cubic La3BiN in Pm-3m by r2SCAN+rVV10 → elastic modulus c11 145 GPa, elastic modulus c12 43.6 GPa, elastic modulus c44 37.2 GPa
triclinic MnC12N4H8Se2Cl2 in P-1 by r2SCAN+rVV10 → elastic modulus c24 2.8 GPa, elastic modulus c25 0.0 GPa, elastic modulus c26 5.4 GPa, elastic modulus c34 8.0 GPa, elastic modulus c35 -4.4 GPa, elastic modulus c36 0.6 GPa
monoclinic La2Pd2Al in C2/c by DFT-r2SCAN → elastic modulus c11 110 GPa, elastic modulus c12 64.8 GPa, elastic modulus c13 59.1 GPa, elastic modulus c22 110 GPa, elastic modulus c23 67.2 GPa, elastic modulus c33 114 GPa
monoclinic HoFeGe2 in P21/m by DFT-r2SCAN → elastic modulus c44 44.4 GPa, elastic modulus c55 43.5 GPa, elastic modulus c66 35.3 GPa, elastic modulus c15 -13.7 GPa, elastic modulus c25 7.1 GPa, elastic modulus c35 -22.5 GPa
rhombohedral BaMn2(PO4)2 in R-3 by r2SCAN+U → elastic modulus c11 178 GPa, elastic modulus c12 73.0 GPa, elastic modulus c13 42.4 GPa, elastic modulus c33 67.6 GPa, elastic modulus c44 39.3 GPa, elastic modulus c14 -7.6 GPa
cubic CaScAl4 in F-43m by DFT-r2SCAN → elastic modulus c11 155 GPa, elastic modulus c12 36.7 GPa, elastic modulus c44 54.5 GPa
tetragonal Hf2RuIn in P4/mmm by DFT-r2SCAN → elastic modulus c11 268 GPa, elastic modulus c12 70.0 GPa, elastic modulus c13 92.1 GPa, elastic modulus c33 155 GPa, elastic modulus c44 20.9 GPa, elastic modulus c66 61.8 GPa
alpha-copper(II) iodate by DFT-r2SCAN → elastic modulus c44 31.5 GPa, elastic modulus c55 30.6 GPa, elastic modulus c66 19.0 GPa, elastic modulus c15 14.3 GPa, elastic modulus c25 1.3 GPa, elastic modulus c35 7.4 GPa